## added Tl atom in organosilicate glass (SiCOH), methyl-to-silicon ratio 2:3, q = +2, ensemble mean over amorphous models, lowest-energy site in each
DFT-r2SCAN results
remark: the glass is a bond-switching model; charge or spin leaves the guest in some cells
atoms-in-molecules (AIM) charge on Tl: 0.86 e
net magnetic moment (spin): 1 μ_B

## AlN (space group F-43m), Al-site Tl at the (111) ISF, charge state 0
r2SCAN (VASP) results
QTAIM charge of Tl in the site adjacent to the fault plane: 1.1 e
minimum Tl–N separation for the site nearest the fault plane: 2.149 angstrom
distance of the Tl atom from its nominal position when occupying the site nearest the fault plane: 0.04 angstrom
Bader charge of Tl far from the fault: 1.1 e
d_min(Tl–N) far from the fault: 2.160 angstrom
off-center displacement of Tl far from the fault: 0.00 angstrom